Computed values

compound; space group; system; functional; remark; result
platinum (Pt); Fm-3m, no. 225; decohesion at a (111) layer of silicon atoms substituting for platinum, Γ_Si = 3.72 nm⁻² (1 per 4 primitive 2D cells), cell charge q = 0, cleavage between atomic planes spaced by 2.27 Å, pre-cleavage state with Si in the host; r²SCAN; a lower, probably false magnetic state was set aside; "Bader charge of Si 1.60 e; shortest Si-Pt distance 2.367 Å; expansion normal to the sheet 0.06 Å"
CHCHCCH2O adsorbed on the Ru(10-11) surface; -; -; rev-vdW-DF2; this method missed its lab check; formation energy (against CH4(g), H2O(g) and H2(g)) 2.75 eV